Calculated properties

[PBE+D3(BJ)] CaAl2PbSi(11-20) surface (P3m1), slab thickness = 8.7 Å: VBM depth below vacuum = 3.69 eV
[PBE] wurtzite ZnS(11-20) surface (P6_3mc), slab thickness = 3.8 Å: VBM depth below vacuum = 6.31 eV; vs measured: ZnS (phase not stated): ionisation energy = 7.5 eV (photothreshold)
[LAK] AgPS3(010) surface (C2/m), slab thickness = 6.7 Å: VBM depth below vacuum = 5.97 eV
[HSE03] α-cristobalite GeO2 (P41212), (001) surface, 7.3 Å film: VBM depth below vacuum = 9.16 eV
[PBEsol] WTiO4 (Imm2), (100) surface, 6.0 Å film: VBM depth below vacuum = 4.04 eV
[PBE] La2YLuO6(11-20) surface (P3m1), slab thickness = 3.8 Å: VBM depth below vacuum = 4.33 eV
[r2SCAN] Al3NPAs(11-20) surface (P3m1), slab thickness = 7.3 Å: VBM depth below vacuum = 5.51 eV
[PBEsol] BeCd4Se2Te3 (Cm), (010) surface, 8.6 Å film: VBM depth below vacuum = 5.51 eV
[LDA] ordered In0.5Al0.5N(010) surface (Pmc2_1), slab thickness = 5.8 Å: VBM depth below vacuum = 5.48 eV
[HSE06@PBE] ordered ZnS0.5Se0.5(11-20) surface (R3m), slab thickness = 3.9 Å: VBM depth below vacuum = 6.68 eV
[PBE+D4] ordered In0.5Ga0.5As, (100) film, ~12 Å thick ({11-20} of the parent hexagonal lattice): VBM depth below vacuum = 4.98 eV
[HSE06@PBE] Si3N4, (0001) film, ~7 Å thick: VBM depth below vacuum = 6.68 eV